Computed values

Crystal  Case  Method  Remark  log10[uptake rate on W(110) / uptake rate on Si₃N₄] at 250 °C  log10[uptake rate on W(110) / uptake rate on Si₃N₄] at 400 °C
clean W(110) vs. a-Si₃N₄ bearing 4.3 NH₂/nm² and 4.3 NH/nm²  initial uptake of MoCl5 after the inhibitor (dimethylamino)trimethylsilane (100 Pa; a layer with a one-molecule gap in each cell wherever it stays), precursor at 10 Pa  transition-state theory on rev-vdW-DF2//r2SCAN+rVV10 (no better than guessing on published processes)  this method missed its lab check on sticking probabilities; first steps on ideal surfaces, not a film's selectivity; one patch of a glass that a learned potential made; the slab has a lower form; this approach missed its lab check on selectivity; uptake on Si3N4 may be too high; uptake on W(110) may be too high  0.0  0.5